First-principles data

1. alpha-Mg₃N₂: AMSET without the carriers' screening of phonons (r2SCAN's bands fitted to HSE06's, with spin-orbit coupling) share of polar phonons in the pure crystal's scattering of holes at 900 K 80 %, ratio of the best axis's peak power factor with holes at 900 K by AMSET to the worst axis's at that doping 1.0, peak power factor with holes at 900 K by AMSET along the best axis 6.0 μW/(cm K²), conductivity with 10¹⁹ holes per cm³ at 900 K by AMSET 1 S/cm, mobility with 10¹⁹ holes per cm³ at 900 K by AMSET 1 cm²/(V s)
2. half-Heusler TiCoSb (F-43m): AMSET without the carriers' screening of phonons (r2SCAN's bands fitted to HSE06's, with spin-orbit coupling) share of polar phonons in the pure crystal's scattering of holes at 900 K 86 %, ratio of the best axis's peak power factor with holes at 900 K by AMSET to the worst axis's at that doping 1.0, peak power factor with holes at 900 K by AMSET along the best axis 64.3 μW/(cm K²), conductivity with 10¹⁹ holes per cm³ at 900 K by AMSET 15 S/cm, mobility with 10¹⁹ holes per cm³ at 900 K by AMSET 9 cm²/(V s)